Computed values

Calculations on Nb2C (space group P-3m1) with r²SCAN+rVV10 yield a formation energy per atom of -0.6 eV per atom. As measured, Nb2C (phase not stated) has a formation enthalpy of -45.4 kcal/mol (298 K). With r²SCAN+rVV10, we obtain for Na2GaAlSi2 (space group P-6m2) a formation energy per atom of -0.1 eV per atom. With r²SCAN, we obtain for Li2PdAu (space group I4/mmm) a calculated density of 9.32 g/cm³, an energy above the convex hull of competing phases of -12 meV/atom, a cohesive energy (E_coh) of 3.16 eV per atom and an electronic density of states at the Fermi level N(E_F) of 0.22 per eV per atom. Calculations on Cs2LiRhCl6 (space group Fm-3m) with r²SCAN+rVV10 yield a theoretical direct band gap of 1.56 eV.